[r2SCAN+rVV10] O-site co-substituted CaTiO3 perovskite (1 N + 1 F, 8-f.u. cell), most stable configuration found, fully relaxed, P1 symmetry, pseudocubic a ≤ b ≤ c (remark: not checked against measurements; functionals disagree on how polar it is; includes local shifts around the defects): polar displacement parallel to a averaged over titanium sites = 0.018 Å, mean Ti polar displacement along the b axis = 0.015 Å, mean polar displacement Δ_Ti along c = 0.038 Å
[PBEsol on r2SCAN+rVV10 geometries] a free-standing (011) film of 8 cation layers cut from monoclinic (P21/c) HfO2, with 4 H2O taken up on each face per 37 Å² cell (remark: not checked against measurements; some molecules are loosely bound and turn easily; sensitive to the arrangement of H): magnitude of the vacuum potential step across the slab = 0.01 eV
[DFT-PBEsol] rutile tin dioxide, migration of the Mn interstitial, path: the lowest for long-range travel along one line, charge +3 (remark: the supercell may bias an open shell's anisotropy; not checked against measurements): lowest principal value of the elastic dipole difference, saddle point minus orientation-averaged ground state (positive = expansive) = 0.5 eV, second-largest eigenvalue of the migration dipole tensor P_sad − ⟨P_gs⟩, ground state averaged over its orientations, positive sign for dilation = 2.3 eV, largest eigenvalue of ΔP_ij = P_ij(saddle) − ⟨P_ij(ground state)⟩ averaged over orientations (positive for lattice expansion) = 2.3 eV
[RPBE//r2SCAN+rVV10] bulk solid phase of AlF3 in R-3c, etch reaction AlF3(s) + 3 CH4(g) → Al(CH3)3(g) + 3 HF(g) (remark: only r2SCAN+rVV10 has a lab check's verdict): overall reaction energy per atom removed = 7.42 eV
[rev-vdW-DF2//r2SCAN+rVV10] a-Si3N4 with 4.3 NH2/nm² and 4.3 NH/nm², reaction [C2H3O2]* + MoO2(acac)2 → acac* + [C2H3O2]MoO2(acac) (MoO2(acac)2 = bis(acetylacetonato)dioxomolybdenum) at a full inhibitor layer of acetic acid (bound by AcOH + NH2* → C2H3O2* + NH3; 4.3 per nm²), 1.16 nm² supercell (remark: not checked against measurements; its edge-sharing tetrahedra may be unusually reactive; one patch of a glass that a learned potential made; the slab has a lower form): reaction energy from the separated reactants to the adsorbed products = 1.29 eV, overall reaction energy, separated reactants to separated products = 0.70 eV
[DFT-PBEsol] hydroxylated α-cristobalite SiO2(101) (single silanols, 4.9 OH/nm²), band of the O-H stretch of OH bonded to Si (the lower in wavenumber of 2 such; one mode per cell) at the reacting site after the step O-Hf(C5H5)(NMe2)2* → O-HfH(C5H5)(NMe2)* + MeN=CH2 (earlier: HfCp(NMe2)3 binds at O-H and loses NMe2 as HNMe2), cell area 1.6 nm² (remark: the product may have lower forms): mean bond length ⟨r⟩ of the stretching bonds = 0.992 Å
[r2SCAN ΔSCF on r2SCAN+rVV10 geometries] distorted, bare (100) slab of cubic TaN, Cl atom (bonded to Al, and to Ta of the surface; one of 2 alike) of intact adsorbed AlCl3, adsorbate coverage of 0.65 per nm² (remark: its lab check passed, but had no case like this; the thin slab distorts; the surface is metastable, as it has a lower form; the slab is probably too thin, so it may be 0.4 eV off): Cl 2p3/2 XPS peak position on a Fermi-referenced binding-energy scale calibrated with one measured line = 200.54 eV
[DFT-r2SCAN] wurtzite GaN carrying Be on the cation sublattice at 2.08% site occupancy and O on the anion sublattice at 2.08% site occupancy, stress-free, Ga47BeN47O SQS supercell, one configuration, monodomain (remark: the same calculation in r2SCAN+rVV10 missed its lab check): d33 = 2.5 pm/V, d31 = -1.2 pm/V, d15 = -2.6 pm/V, effective d33,f of a film clamped by its substrate, along c = 1.90 pm/V
[B2GP-PLYP-D3(BJ)//ωB97X-D3(BJ)] the gas-phase ion-pair formation e⁻ + TaF2Cl3 → TaFCl3⁺ + F⁻ + e⁻ (remark: not checked against measurements): 0 K thermochemical limit for the reaction = 9.40 eV
[PBE0-D3(BJ)//ωB97X-D3(BJ)] loss of O⁻ from MoO2Br on gas-phase electron attachment to leave neutral MoOBr (remark: not checked against measurements): 0 K thermochemical limit for the reaction = 4.65 eV
[r2SCAN+rVV10] SiF2 adsorbed at the fluorinated (0001) face of α-Al2O3, 15.3 bridging F per square nanometre, coverage 0.73 × 10¹⁴ cm⁻², molecular state: E_def,surf = 0.00 eV, ΔE_def of the adsorbate = 0.00 eV, adsorbate-surface interaction energy E_int at the adsorbed geometry = -0.25 eV, E_c^nl contribution to E_ads = -0.15 eV, ZPE change on adsorption = 0.02 eV, top harmonic vibrational wavenumber of the adsorbate = 850 cm^-1
[transition-state theory with Eckart tunneling on ωB97M-V//ωB97X-D3(BJ)] gas-phase reaction Hf(N(CH3)2)4 + SiH3NHSiH3 → Hf(N(SiH3)2)(N(CH3)2)3 + HN(CH3)2, second reactant: a molecular model of an imide bridge; surface modeled: silicon nitride (remark: not checked against measurements; overstated, as the saddle lies below the reactants): log10 of the fraction of collisions leading to reaction at 100 °C (high-pressure limit) = -6.4, log10 of the fraction of collisions leading to reaction at 200 °C (high-pressure limit) = -6.5, log10 of the fraction of collisions leading to reaction at 300 °C (high-pressure limit) = -6.5, log10 of the fraction of collisions leading to reaction at 400 °C (high-pressure limit) = -6.5
[ωB97M-V//ωB97X-D3(BJ)] gas-phase dissociation AlMe2(NSi2H6)⁻ → AlMe(NSi2H6) + CH3⁻ (remark: not checked against measurements): dissociation energy at 0 K = 3.75 eV
[RPBE//PBE0-D3(BJ)] the gas-phase reaction NbI5 → NbI4 + I (remark: not checked against measurements): molar enthalpy of reaction at 298 K = 120.4 kJ mol⁻¹
[LAK on r2SCAN geometries] a-InZnO (In:Zn = 1:3), Zn atom (bonded to 4 O; 3.86 Å from the defect) at interstitial H (charge -1; as a hydroxyl; nearest metals In at 2.3 Å, Zn at 2.4 Å, Zn at 2.6 Å, In at 2.7 Å and Zn at 2.7 Å) (remark: such values missed their lab check; a learned potential made the glass; it may ionize in a larger cell; metals trap two of the electrons, and in HSE06 such forms are almost never as stable as charge +1): C_Q (e²qQ/h) of ⁶⁷Zn = 10.9 MHz
[DFT-HSE06] 4H-silicon carbide in No. 186, migration of the K interstitial, path: the lowest for long-range travel within one plane, charge +1 (remark: depends on the cell's size; not checked against measurements): migration barrier E_m = 1.90 eV, volume of migration, defined as +∂E_m/∂p = 0.4 Å³, slope of migration energy vs. tensile biaxial strain in the (001) plane = 115 meV/%, lowest (signed) strain coefficient of the migration energy among orientations, under uniaxial tension along [100] = 40 meV/%, largest (most positive) strain coefficient of the migration energy among orientations, under uniaxial tension along [100] = 48 meV/%